Compound  Case  Theory  Remark  Result
gaseous MgCpBr  name: bromo(cyclopentadienyl)magnesium  G0W0@ωB97X-D3(BJ)//ωB97X-D3(BJ)  not checked against measurements  binding energy of occupied level 8 (counted from the highest, with levels of like energy grouped) 18.5 eV; binding energy of occupied level 9 (counted from the highest, with levels of like energy grouped) 22.8 eV; binding energy of occupied level 10 (counted from the highest, with levels of like energy grouped) 23.0 eV; binding energy of occupied level 11 (counted from the highest, with levels of like energy grouped) 27.5 eV
gaseous AlMe2(OSiMe3)  name: dimethyl(trimethylsiloxo)aluminium  G0W0@ωB97X-D3(BJ)//ωB97X-D3(BJ)  not checked against measurements  binding energy of occupied level 8 (counted from the highest, with levels of like energy grouped) 14.3 eV; binding energy of occupied level 9 (counted from the highest, with levels of like energy grouped) 14.6 eV; binding energy of occupied level 10 (counted from the highest, with levels of like energy grouped) 16.7 eV; binding energy of occupied level 11 (counted from the highest, with levels of like energy grouped) 21.9 eV; binding energy of occupied level 12 (counted from the highest, with levels of like energy grouped) 22.8 eV; binding energy of occupied level 13 (counted from the highest, with levels of like energy grouped) 29.3 eV
gaseous Te(OH)(OEt)  name: ethoxo(hydroxo)tellurium  G0W0@ωB97X-D3(BJ)//ωB97X-D3(BJ)  not checked against measurements  binding energy of occupied level 8 (counted from the highest, with levels of like energy grouped) 14.4 eV; binding energy of occupied level 9 (counted from the highest, with levels of like energy grouped) 15.3 eV; binding energy of occupied level 10 (counted from the highest, with levels of like energy grouped) 16.2 eV; binding energy of occupied level 11 (counted from the highest, with levels of like energy grouped) 16.7 eV; binding energy of occupied level 12 (counted from the highest, with levels of like energy grouped) 19.6 eV; binding energy of occupied level 13 (counted from the highest, with levels of like energy grouped) 20.9 eV
gaseous GaCl2(dmp)  name: dichloro(3-dimethylaminopropyl)gallium  G0W0@ωB97X-D3(BJ)//ωB97X-D3(BJ)  not checked against measurements  binding energy of occupied level 8 (counted from the highest, with levels of like energy grouped) 12.8 eV; binding energy of occupied level 9 (counted from the highest, with levels of like energy grouped) 13.6 eV; binding energy of occupied level 10 (counted from the highest, with levels of like energy grouped) 14.1 eV; binding energy of occupied level 11 (counted from the highest, with levels of like energy grouped) 14.4 eV; binding energy of occupied level 12 (counted from the highest, with levels of like energy grouped) 15.1 eV; binding energy of occupied level 13 (counted from the highest, with levels of like energy grouped) 15.8 eV